{"formula": "Bi3Ag2Sr3", "sg": "Cmcm", "xc": "r2SCAN+rVV10", "ΔHf [eV per atom]": -0.7}
{"formula": "BaCaO2H2Cl2", "sg": "P3m1", "xc": "r2SCAN", "m*_DOS (electrons) [m₀]": 0.44, "effective density of states at the conduction band edge at 300 K [per cm³]": 7.4e+18, "energy offset of the second conduction band from the first [eV]": 0.59, "effective mass (holes) [m₀]": 10, "effective hole mass for density of states calculations [m₀]": 13, "effective DOS Nv (T = 300 K) [per cm³]": 1.2e+21}
{"formula": "AlTa2B6", "sg": "P6/mmm", "xc": "r2SCAN", "modulus of rigidity (G) [GPa]": 169, "modulus of elasticity in tension [GPa]": 422, "Poisson's ratio": 0.24, "ρ_calc [g/cm³]": 9.44, "bulk modulus of elasticity [GPa]": 271, "A^U": 0.18}
{"formula": "Mg3ZrIn4", "sg": "I4/mmm", "xc": "r2SCAN", "minimum Mg–In interatomic distance [Å]": 3.12, "minimum Zr–In interatomic distance [Å]": 3.13}